pristine Pt(111) compared with an amorphous Si3N4 surface carrying 4.3 NH2 and 4.3 NH groups per nm², initial uptake of bis(acetylacetonato)dioxomolybdenum with no inhibitor, precursor at 10 Pa / transition-state theory on rev-vdW-DF2//r2SCAN+rVV10 (no better than guessing on published processes) (remark: this method missed its lab check on sticking probabilities; first steps on ideal surfaces, not a film's selectivity; one patch of a glass that a learned potential made; the slab has a lower form; this approach missed its lab check on selectivity; uptake on Pt(111) may be too high; uptake on Si3N4 may be too low) / orders of magnitude by which uptake on Pt(111) is faster than on Si3N4 at 150 °C: 3.0 / orders of magnitude by which uptake on Pt(111) is faster than on Si3N4 at 250 °C: 3.8 / orders of magnitude by which uptake on Pt(111) is faster than on Si3N4 at 350 °C: 4.2